First-principles data

crystal & symmetry & theory & result \\
\hline
CaRuIn$_{4}$ & Pmma, no. 51 & DFT-r2SCAN & elastic constant C$_{11}$ 93.1 GPa; elastic constant C$_{12}$ 65.0 GPa; elastic constant C$_{13}$ 45.8 GPa; elastic constant C$_{22}$ 67.5 GPa; elastic constant C$_{23}$ 60.4 GPa; elastic constant C$_{33}$ 95.4 GPa \\
Nd$_{2}$Ta$_{2}$O$_{7}$Cl$_{2}$ & C2/m, no. 12 & DFT-r2SCAN & elastic constant C$_{46}$ 2.9 GPa \\
RbCu2TaTe4 & Ama2 & r2SCAN+rVV10 & elastic constant C$_{11}$ 47.5 GPa; elastic constant C$_{12}$ 9.6 GPa; elastic constant C$_{13}$ 13.3 GPa; elastic constant C$_{22}$ 33.2 GPa; elastic constant C$_{23}$ 17.6 GPa; elastic constant C$_{33}$ 57.6 GPa \\
Rh$_{2}$SiSb & P2$_{1}$/m, no. 11 & DFT-r2SCAN & elastic constant C$_{11}$ 328 GPa; elastic constant C$_{12}$ 122 GPa; elastic constant C$_{13}$ 118 GPa; elastic constant C$_{22}$ 237 GPa; elastic constant C$_{23}$ 131 GPa; elastic constant C$_{33}$ 229 GPa \\